Crystal; Symmetry; Theory; E_form [eV atom⁻¹]; lab value
rock-salt ThN; Fm-3m; PBE; -1.54; formation enthalpy -90.6 kcal/mol (298 K, derived using literature Th3N4 formation enthalpy and assumed heat capacity change, N2 equilibrium pressure)
O2 Te1; Pna2_1; r2SCAN+rVV10; -1.11; O2 Te1 (P41212): formation enthalpy -77.58 kcal/mol (291 K)
Fe1 P1 Sc1; Pnma; r2SCAN; -1.07; -
Br1 Cl1 I1; P-1; rev-vdW-DF2; -0.14; -